{"formula": "LuZr2NiPt2Sn2Bi", "sg": "C222_1, No. 20", "xc": "r2SCAN", "bulk modulus B_0 [GPa]": 124}
{"formula": "Ca3AuSi4", "sg": "P-6, No. 174", "xc": "r2SCAN", "net magnetic moment μ [Bohr magnetons per atom]": 0.00}
{"formula": "CuIn3Se5", "sg": "Pm", "case": "neutral Cu vacancy, Cu-rich", "xc": "r2SCAN+rVV10", "energy of formation [eV]": 0.31}
{"formula": "Zn2Ti3O8", "sg": "Pmn21", "xc": "r2SCAN", "formation enthalpy [eV per atom]": -2.77}
{"formula": "MnZn2P2", "sg": "P-3m1, No. 164", "xc": "r2SCAN", "calculated band gap [eV]": 0.13}
{"formula": "Ba4Cu3O6(SO4)", "sg": "I-43m, No. 217", "xc": "r2SCAN+U", "formation enthalpy [eV per atom]": -1.98}
{"formula": "CmB6", "sg": "Pm-3m, No. 221", "case": "H interstitial defect", "xc": "r2SCAN", "H binding energy (one added atom) [eV]": -1.41, "relaxation volume of one H interstitial [Å3]": 3.4, "H-induced change in net cell magnetic moment (one atom added) [Bohr magnetons]": 0.00}
{"formula": "Ho3Sc2Ga3O12", "sg": "Ia-3d", "xc": "r2SCAN", "bulk modulus B_0 [GPa]": 170}
{"formula": "Ti4Au4C3", "sg": "P-3m1", "xc": "r2SCAN", "bulk modulus B_0 [GPa]": 176}
{"formula": "OsSbS", "sg": "P21/c", "xc": "r2SCAN+rVV10", "formation enthalpy [eV per atom]": -0.35}
{"formula": "TiWFe4Al2", "sg": "R3m, No. 160", "xc": "r2SCAN", "calculated band gap [eV]": 0.00}
{"formula": "(011)-oriented TaMo5N9 surface", "sg": "Cm, No. 8", "xc": "r2SCAN", "surface energy γ [J/m²]": 2.21}
{"formula": "RaTiO3", "sg": "Pm-3m, No. 221", "xc": "r2SCAN+rVV10", "net magnetic moment μ [Bohr magnetons per atom]": 0.00}
{"formula": "Sm3IrIn5", "sg": "P-62m, No. 189", "xc": "r2SCAN", "average volume per atom [Å³ per atom]": 25.4}
{"formula": "TiNiSi-type LaPtSn", "sg": "Pnma, No. 62", "xc": "r2SCAN", "G [GPa]": 37, "E-modulus [GPa]": 99}
{"formula": "NpZrC2", "sg": "R-3m, No. 166", "xc": "r2SCAN", "largest site-resolved magnetic moment [Bohr magnetons]": 2.45, "net magnetization [T]": 0.00, "magnitude of the spin polarisation P at the Fermi energy [%]": 0.00, "FM stabilisation energy against the most favourable competing order [meV per magnetic atom]": -22}